| Crystal | System | Functional | Remark | Adsorption energy before reaction (negative if bound) [eV] |
|---|---|---|---|---|
| hydroxylated bixbyite In$_2$O$_3$(111), with 3.4 bridging OH per nm² | reaction O-H* + ZrCl4 → O-ZrCl3* + HCl (first ligand exchange), periodic cell with a 1.78 nm² cross section | RPBE//r²SCAN+rVV10 | not checked against measurements; includes a rearrangement of the surface | -0.64 |
| Si$_{0.5}$Ge$_{0.5}$(100)(2×1) with one Cl per dimer atom | etch step H(g) → H (on the site's own Ge), with the surface's Ge-Si and Ge-Cl parted, and Si-Cl formed (the first reaction of H• near the Ge-Si back bond of (*Si)GeCl3; once the site has reacted with 2 Cl2), bonded neighbors of one Ge in the initial state: Cl (2.17 Å), Cl (2.17 Å), Cl (2.17 Å), Si (2.52 Å), lateral cell area 1.22 nm² | HSE06-D3(BJ)//r²SCAN+rVV10 | not checked against measurements; includes the strain of a crowded layer; one random arrangement of the alloy | -0.02 |